Computed values

* orthorhombic PbNi<sub>2</sub>Sc<sub>2</sub> [Cmmm]: r2SCAN meta-GGA density 7.68 g/cm³, energy above the convex hull of competing phases 6 meV atom⁻¹, E<sub>coh</sub> 4.53 eV/atom, electronic density of states at the Fermi level N(E<sub>F</sub>) 0.62 per eV per atom
* tetragonal OsSrO<sub>5</sub> [P4/nmm]: r2SCAN+rVV10 ΔE<sub>f</sub> -1.71 eV/atom